Calculated properties

[r2SCAN+rVV10 with HSE06 band edges] YVO4(110) (zircon type) with a Cu(001) overlayer: electron barrier = 0.348 eV
[r2SCAN with HSE06 band edges] film of Au on InAs(100) (remark: this method failed a lab check: a barrier's change between two contacts on one III–V crystal; this method failed a lab check: a barrier's change between two nitrides or other such compounds on Si or Ge): electron barrier = -0.329 eV, hole barrier = 0.579 eV; vs experiment: Au on InAs: Schottky barrier for holes 0.47 eV (interface Fermi level relative to valence-band maximum)
[r2SCAN+rVV10 with HSE06 band edges] Fm-3m Ag(110) on R-3m RbErS2(10-14), fit 3 (remark: this method failed a lab check: a barrier's change between two metals on one substrate; 4f levels left out): electron barrier = 0.815 eV, hole barrier = 2.35 eV
[r2SCAN+rVV10 with HSE06 band edges] monolayer MoS2 in contact with Mg(10-10) (remark: this method failed a lab check: a barrier's change between two contacts, against spectra): electron barrier = 0.363 eV, hole barrier = 1.72 eV
[r2SCAN+rVV10 with HSE06 band edges] Fm-3m Pt(111) on P-3m1 Hf2N2S(0001), fit 2 (remark: this method failed a lab check: a barrier's change between two metals on one substrate): electron barrier = 0.507 eV, hole barrier = 1.24 eV
[r2SCAN+rVV10 with HSE06 band edges] Fm-3m HfC(100) on top of P63/mmc WSe2(0001) (remark: this method failed a lab check: a barrier's change between two metals on one substrate): electron barrier = 0.455 eV, hole barrier = 0.961 eV
[r2SCAN+rVV10 with HSE06 band edges] Pm-3m PrHg(110) on I4/mmm CaO2(001) (remark: this method failed a lab check: a barrier's change between two metals on one substrate; 4f levels left out): electron barrier = 1.47 eV, hole barrier = 3.64 eV
[r2SCAN+rVV10 with HSE06 band edges] Fm-3m Ag(100) on top of Pm-3m CsHgF3(100) (remark: this method failed a lab check: a barrier's change between two metals on one substrate): electron barrier = -0.00523 eV, hole barrier = 2.34 eV
[r2SCAN+rVV10 with HSE06 band edges] Fm-3m HfC(100) on top of Pmc21 ScAlN2(010) [wurtzite (10-10)] (remark: this method failed a lab check: a barrier's change between two metals on one substrate): electron barrier = 2.46 eV, hole barrier = 1.75 eV
[r2SCAN+rVV10 with HSE06 band edges] P4/nmm Ta2Se(001) on top of P63mc ZnO(10-10) (remark: this method failed a lab check: a barrier's change between two metals on one substrate): electron barrier = 0.0886 eV, hole barrier = 2.43 eV
[r2SCAN+rVV10 with HSE06 band edges] Fm-3m Cu(111) on top of P2/c GdTaO4(010) (remark: this method failed a lab check: a barrier's change between two metals on one substrate; 4f levels left out): electron barrier = 1.09 eV, hole barrier = 4.51 eV
[r2SCAN+rVV10 with HSE06 band edges] Pm-3m CoGa(110) on Fm-3m CaS(100) (remark: this method failed a lab check: a barrier's change between two metals on one substrate): electron barrier = 0.744 eV, hole barrier = 2.65 eV